Calculated properties

[transition-state theory on optB88-vdW//r2SCAN+rVV10] amorphous SiO2 surface with an OH density of 4.1 nm⁻², reaction Ru(chd)(CO)3 → Ru(chd)(CO)2* + CO (Ru(chd)(CO)3 = tricarbonyl(1,3-cyclohexadiene)ruthenium), 1.45 nm² surface unit cell, gas-phase pressure of 10 Pa (remark: not checked against measurements; one patch of a glass that a learned potential made; the slab has a lower form; with estimated vibrations): Arrhenius-form activation energy for release of the gaseous product from the surface at 250 °C = 0.12 eV, 250 °C desorption rate constant of the gaseous product, as log10(k/s⁻¹) = 12.3